Computed values

[r2SCAN+rVV10//rev-vdW-DF2] overall reaction Ni(CH2CHCH2)2(g) + (2/3) Si3H8(g) = NiSi2(s) + 2 CH3CHCH2(g) + (5/3) H2(g) (remark: this method missed its lab check, putting depositions too far uphill): ΔE_el for the reaction = -3.29 eV, ΔG at 200 °C with each gas at 1 bar = -4.33 eV, ΔG at 300 °C with each gas at 1 bar = -4.56 eV, ΔG at 400 °C with each gas at 1 bar = -4.79 eV
[r2SCAN-D4//ωB97X-D3(BJ)] gas-phase ion-pair formation e⁻ + Hf(MeCp)(NMe2)2 → Hf(NMe2)2⁺ + MeCp⁻ + e⁻ (remark: not checked against measurements): thermodynamic threshold (T = 0 K) = 8.24 eV
[PBE0-D3(BJ)//ωB97X-D3(BJ)] gas-phase dissociative electron attachment e⁻ + SiMe3Br → SiMe2Br + CH3⁻ (remark: not checked against measurements): thermodynamic threshold (T = 0 K) = 3.85 eV
[PBEsol on rescaled r2SCAN geometries] NiAl (Pm-3m), C-C pair (C off-centre on a vacant Ni site), CsCl type structure, 108-site supercell, 3.18 Å apart, on lattice sites 2.86 Å apart, sharing 1 host neighbour, each C beside 1 Ni and 4 Al (remark: not checked against measurements; the lone C has another site of nearly the same energy; may include binding to the vacancy beside C): binding energy of the complex (positive if association is favoured) = 0.245 eV
[ωB97M-V/SMD//B3LYP-D4] aqueous-phase reaction of H2F3⁻ with GeH2(GeH3)-GeH3 (Ge cluster model) that breaks the Ge-Ge bond, 1 M etchant, +3 explicit H2O, direct reaction, no adduct formed (remark: this method missed its lab check; the change with temperature is unreliable; ωB97M-V's barriers for Ge and SiGe are far above those from measured etch rates): largest free energy barrier at 80 °C measured from the reactants or any preceding minimum = 157.3 kJ mol⁻¹, log10 of the Eyring rate constant per bond (s⁻¹) at 80 °C and 1 M etchant = -10.4
[HSE06 hybrid DFT] Si dangling bond with two C back-bonds and one N back-bond near the nitridated SiO2/4H-SiC(11-20) interface, 0.6 Å into the 4H-SiC from interface 1, total charge 0, reaction: Si-H → bare Si + H on a nearby anion (remark: one path at one site in one model; this method missed its lab check): activation energy of the forward reaction = 2.89 eV
[r2SCAN meta-GGA] oxygen interstitial in melt-quenched amorphous InGaZnO4 (3 K/ps), charge 0, as a peroxide ion, with O bonded to Ga at 2.04 Å, Zn at 2.13 Å, In at 2.27 Å, and O bonded to In at 2.16 Å, In at 2.20 Å (remark: a learned potential made the glass): internuclear separation of the bonded O–O pair = 1.453 Å, largest harmonic vibrational wavenumber with only the defect atoms free to move = 937 cm⁻¹, Bader charge averaged over those O atoms = -0.71 e
[scalar-relativistic r2SCAN] silicon–hafnium neutral-atom pair in isolation, spin-polarized (unrestricted), lowest state found: mean-square total spin ⟨S²⟩ at a distance of 1.2 Å = 2.01, mean-square total spin ⟨S²⟩ at a distance of 1.3 Å = 2.01, mean-square total spin ⟨S²⟩ at a distance of 1.4 Å = 0.73, mean-square total spin ⟨S²⟩ at a distance of 1.5 Å = 0.58, mean-square total spin ⟨S²⟩ at a distance of 1.6 Å = 2.01, mean-square total spin ⟨S²⟩ at a distance of 1.8 Å = 0.66